Calculated properties

## RbTlMg2F6 (P4/mmm)
GGA-PBEsol results
remark: doubtful
hole conductivity effective mass (directional harmonic mean): 1.380 m0

## BiNa2NbO6 (R-3, no. 148)
mBJ results
hole conductivity effective mass (directional harmonic mean): 4.275 m0

## cadmium iodide (P4_2/nmc, no. 137)
r2SCAN+D3(BJ) results
remark: doubtful
hole conductivity effective mass (directional harmonic mean): 0.758 m0

## sodium metasilicate (Cmc2_1, no. 36), ε_biax = +2% in the (010) plane
GGA-PBEsol results
remark: doubtful
hole conductivity effective mass (directional harmonic mean): 3.234 m0

## ZrSnS3Se (P3m1)
DFT-LDA results
remark: doubtful: the gap is so narrow that the bands may be inverted
hole conductivity effective mass (directional harmonic mean): 0.290 m0

## sillimanite (Al2O5Si)
DFT-LDA results
hole conductivity effective mass (directional harmonic mean): 2.422 m0

## HfTi3O8 (C2/m), +1.5% uniaxial strain along [001]
WC results
hole conductivity effective mass (directional harmonic mean): 3.111 m0

## trigonal lithium niobate, ε_biax = -3% in the (11-20) plane
GLLB-SC results
remark: doubtful
hole conductivity effective mass (directional harmonic mean): 2.731 m0

## aluminum tantalate (P-4m2, no. 115), at p = 4.5 GPa
GGA-PBE results
remark: doubtful
hole conductivity effective mass (directional harmonic mean): 1.057 m0

## GeS2Sn (Pmn2_1, no. 31), lattice fixed to that of SnGeSe2
DFT-LDA results
hole conductivity effective mass (directional harmonic mean): 0.433 m0

## CuLi2NaSe4Ti (P-42m, no. 111)
GGA-PBE results
remark: doubtful
hole conductivity effective mass (directional harmonic mean): 1.528 m0

## dicesium trisulfide (Cmc2_1, no. 36)
GLLB-SC results
hole conductivity effective mass (directional harmonic mean): 4.991 m0